O2 on K(110), bare; HSE06 (our DFT code, cutoff ev: 320); O2 dissociation barrier: 0.00 eV; energy of dissociative adsorption of O2: -5.17 eV
O2 on monolayer osmium supported on copper (111) at a strain of +8% and an oxygen coverage of 3/4 monolayer; PET-MAD (a learned potential); O2 dissociation barrier: 0.00 eV; energy of dissociative adsorption of O2: -5.36 eV
O2 on W(110), with oxygen at 3/4 ML; BEEF-vdW (VASP, free layers: 2, layers: 4); O2 dissociation barrier: 0.00 eV; energy of dissociative adsorption of O2: -6.87 eV; surface work function (WF) before interaction with the incident O2: 6.12 eV
O2 on the (111) face of iridium with 3/8 of a monolayer of O adatoms at sites away from the pair; BEEF-vdW (Quantum ESPRESSO); O2 dissociation barrier: 0.00 eV; energy of dissociative adsorption of O2: -1.89 eV; surface work function (WF) before interaction with the incident O2: 6.31 eV